r2SCAN run on amorphous phase of InGaZnO₄ (270 K/ps quench), O atom (bonded to 1 In, 1 Ga and 2 Zn; 3.66 Å from the defect) at interstitial H (charge -1; as a hydroxyl; nearest metals In at 2.4 Å, In at 2.6 Å, Zn at 2.6 Å, Zn at 2.8 Å and Ga at 2.9 Å) (remark: not checked against measurements; a learned potential made the glass; it may ionize in a larger cell; metals trap two of the electrons, and in HSE06 such forms are almost never as stable as charge +1; includes a lasting rearrangement of the glass; without the cell's charged background, about 0.2 eV higher per unit of positive charge; with the core hole its sign may differ) finished: O 1s binding energy shift without final-state effects, relative to the O average in the defect-free film = 0.09 eV, initial-state O 1s core-level binding energy shift relative to the same atom in the defect-free structure = -0.01 eV
HSE06 run on monoclinic zirconia in P2₁/c, F-Ge pair (Fᵢ–Ge_Zr), charge 0, spin 1/2, about C1 symmetry, nucleus: Zr with 7 O at 2.08 to 2.36 Å and 1 F at 2.15 Å, 2.21 Å from the atom with the most spin (remark: a lower, rearranged state exists; the isotropic part is numerically unsure by about 3 MHz; the isotropic part lacks core polarization) finished: zirconium-91 principal hyperfine coupling (smallest in magnitude) = 12.7 MHz, intermediate-magnitude principal value of the ⁹¹Zr hyperfine tensor = 13.1 MHz, zirconium-91 principal hyperfine coupling (largest in magnitude) = 15.2 MHz
rev-vdW-DF2 run on CH₃CH₂I adsorbed on Ir(111) with an I precoverage of 4.8 nm⁻², 1.03 nm² surface supercell finished: minimum adsorbate–surface I–Ir distance = 2.71 Å, maximum C-H bond length within the adsorbate = 1.10 Å, d(C–C) in the adsorbate = 1.51 Å, intramolecular C–I bond length of the adsorbed species = 2.20 Å
r2SCAN run on single interstitial Mn atom in a-InGaZnO₄, charge state q = +4, electron chemical potential at midgap, average over the cells' most stable sites (remark: not checked against measurements; a learned potential made the glass) finished: E_sol vs. bulk Mn = -3.56 eV, E_sol (ref. free Mn atom) = -6.79 eV
HSE06 run on Si vacancy near the Si₄O₅N₂/Si(001) interface, 0.6 Å inside Si, measured from interface 2, 2 O + 2 Si bonded (remark: one site in one model; a nearby site is lower; a lower state of another sort isn't counted; the defect moves or rebonds away from this site; includes a wider rearrangement of the stack; its rebonding leaves an atom further out short of a bond; this method missed its lab check; includes rebonding) finished: mass-weighted displacement ΔQ between charge states 0 and -2 = 19.8 amu^½ Å
HSE06-D3(BJ)//r2SCAN+rVV10 run on α-PdCl₂ (110), reaction Pd* + Cl* + C2H6(g) → Pd(C2H5)* + HCl(g) at a top Pd atom (originally bonded to 4 Cl), surface unit cell of 1.55 nm² (remark: not checked against measurements) finished: ΔE of ligand uptake = 1.69 eV
r2SCAN run on IrAl in Pm3̄m, V_Al–He complex, He coordinated by 8 Ir and 6 Al, vacancy formation energy included, He referenced to He gas and removed Al to elemental Al (remark: not checked against measurements; the real crystal is probably full of vacancies, unlike this ideal one) finished: E_sol (no ZPE) = 3.06 eV, dissolution energy including zero-point vibrational energy = 3.16 eV
r2SCAN + T-matrix and Boltzmann transport run on 4H-silicon carbide, W atom occupying a Si lattice site (W_Si), 4H polytype, quasi-cubic silicon site, q = +1, 1 unpaired spin, without phonon-carrier scattering, defect density 1e20 cm⁻³ (remark: this method missed its lab check on dopants that give free carriers; leaves out scattering by the defect's spin or reorientation; rough, as its electronic state depends on the k-points) finished: mean inverse phonon lifetime at 2 THz from the defect mass difference alone = 3.5 ns⁻¹, mean inverse phonon lifetime at 3 THz from the defect mass difference alone = 40 ns⁻¹, mean inverse phonon lifetime at 4 THz from the defect mass difference alone = 600 ns⁻¹, mean inverse phonon lifetime at 6 THz from the defect mass difference alone = 140 ns⁻¹, mean inverse phonon lifetime at 8 THz from the defect mass difference alone = 62 ns⁻¹, mean inverse phonon lifetime at 12 THz from the defect mass difference alone = 67 ns⁻¹
LDA run on polar orthorhombic (Pca21) ZrO2 with Ti on 12.5% of the cation sites, clamped to the polar phase's (111) plane at 0% biaxial strain, in its own lowest orientation, one quasi-random Zr28Ti4O64 cell (remark: not checked against measurements) finished: relative energy with respect to the ferroelectric Pca2_1 film = 0.0 meV per formula unit
r2SCAN+rVV10 run on pristine Si(001)(2×1), band of the bend of SiH bonded to three Si (2 modes per cell) at the reacting site after the step SnH4(g) → SnH3* + H* (at neighbouring atoms of two dimers in one row (bare Si and bare Ge)), 2.4 nm² supercell (remark: the product may have lower forms) finished: mean harmonic wavenumber weighted by IR intensity = 606 cm-1, harmonic frequency ω of the deuterated analog (D for H) = 449 cm-1
rev-vdW-DF2 run on Ru(dmpd)2 adsorbed on Ru(0001) precovered with 3.8 NH per nm², 1.59 nm² cell, dmpd: 2,4-dimethylpentadienyl (remark: this method missed its lab check on clean surfaces) finished: binding energy to the surface (negative if bound) = -0.72 eV
HSE06 on r2SCAN+rVV10 geometries run on zb-Zn₀.₆₇Mg₀.₃₃O:Ca with Ca on 4.17% of cation sites, fully relaxed Zn₃₀Mg₁₆Ca₂O₄₈ supercell, one special quasi-random structure (remark: this method missed its lab check) finished: calculated band gap (counting any defect levels) = 3.30 eV
harmonic transition-state theory on RPBE//rev-vdW-DF2 run on reaction ScCp3* → ScCp2* + (Cp)* on Al/Sc-terminated Al3Sc(111) precovered with 2.5 (Cp) per nm², 2.03 nm² surface supercell (remark: any barrier to entering the layer is left out; only an estimate, as no saddle converged; may be too fast, as any rise to the separated fragments isn't counted) finished: log₁₀ of the reaction probability per gas-surface collision at 300 °C, without blocking by the layer = -19.4
HSE06 run on Mg on Hf's site near the interface of amorphous HfO2 on amorphous InGaZn4O7, 0.7 Å into the amorphous HfO2 from interface 1, at a site bonded to 5 O (remark: one site in one model; shallow levels aren't counted) finished: stable charge state at the a-InGaZn₄O₇ VBM = 2 e, equilibrium defect charge in the n-type limit, EF = EC of amorphous InGaZn₄O₇ = -2 e
rev-vdW-DF2 run on NH₂ on Al-terminated NiAl(100) (remark: this method missed its lab check) finished: formation energy relative to NH₃(g) and H₂(g) = -1.77 eV
PBEsol (partly with r2SCAN force constants) + T-matrix run on α-gallium oxide, B atom occupying a Ga lattice site (B_Ga), relaxed off-site B configuration, +4 charge state (remark: not checked against measurements; the defect's scattering is probably a little low; a charged defect's resonance can depend on the cell's size; rough, as an atom is too loosely held to be harmonic) finished: first (lowest) phonon-scattering resonance frequency, from phase shifts, whether sharp or broad = 1.5 THz